Q: What does ωB97M-V/SMD//B3LYP-D4 with no outer waters give for [Cd(C2H7NO)2(H2O)2]²⁺ in aqueous solution (distorted octahedral, singlet, ligand bound by 2 alcohol OH and 2 amine N, protonated at coordinated alcohol O ×2; ligand, in any protonation state: ethanolamine)?
A: The Wiberg bond order from Cd to the ligand's amine N is 0.20, the Wiberg bond order from Cd to the ligand's alcohol OH is 0.06 and the Wiberg bond order from Cd to water is 0.09.